DFT results

Sn3PbS2Se2 in C2/m / DFT (PBEsol) / atomic volume 25 A^3/atom
CsSnTlCl6 in P312 / r²SCAN+SOC / atomic volume 38 A^3/atom
BeLiVO4 in I-4 / r²SCAN+D3(BJ) / atomic volume 11 A^3/atom
ordered Ba0.5Ca0.5HOAt in Cm / AM05 / calculated E_gap 2.7 eV
ordered In0.25Al0.75As0.25Sb0.75 in R3m / DFT-LDA / electron effective mass 0.06 m0
cinnabar CdTe in P3121 / DFT (PBEsol) / unit-cell edge length a 4.527 angstrom / length of lattice vector c 10.27 angstrom / calculated density 6.561 g/cc / mean NN distance 2.836 angstrom [expt.: CdTe (zincblende, F-43m): density 5.87 g/cm³]
CrB-type ZrPd / SOGGA (remark: without LO-TO splitting) / highest-frequency Γ mode without LO–TO splitting 181 1/cm
Sr3AlO in Pm-3m, keeping the Sr3InO lattice / DFT-LDA (remark: without LO-TO splitting) / highest-frequency Γ mode without LO–TO splitting 250 1/cm
Hf2TiSnS4Se4 in C2/m / HSE06+D3(BJ) / calculated E_gap 0.0 eV
La2RhSe in P4/mmm / HSE06 hybrid DFT / atomic volume 27 A^3/atom
LaYCu2In6 in Amm2 / BEEF-vdW / DOS near E_F (about ±0.4 eV) 0.367 states/eV per atom
LiSn2I5 in C2, -1% uniaxial strain along [100] / PET-OMAD-S+D3(BJ) (machine-learned potential) / strain energy E_s 0.264 meV atom⁻¹ / σ_uniaxial (tensile > 0) -0.247 GPa